Computed values

crystal & system & method & remark & core-level C 1s binding energy (from the vacuum level of the adsorbate-free surface, calibrated to one measured line) [eV] \\
\hline
hydroxylated monoclinic HfO$_{2}$ ($\bar{1}$11) facet with 2.3 terminal OH and 2.3 μ-OH groups per nm² & C atom (in C3H7AlO; bonded to 3 H and C; one of 2 alike) of the adsorbed product of the step O-H* + O-AlMe(OiPr)* → (O)2Al(OiPr)* + CH4 (earlier: AlMe2(OiPr) monomer binds at O-H and loses Me as CH4), surface coverage 0.76 nm⁻² & PBEsol ΔSCF on r2SCAN+rVV10 geometries & its lab check passed, but had no case like this; the product may have lower forms & 289.75 \\